Calculated properties

## ordered Zr0.5Ti0.5AgIn (P-4m2, No. 115)
BLYP results
remark: doubtful: it includes the strain energy of another functional's geometry
formation energy referenced to the F-43m phases of ZrAgIn and TiAgIn: 7.122 meV/atom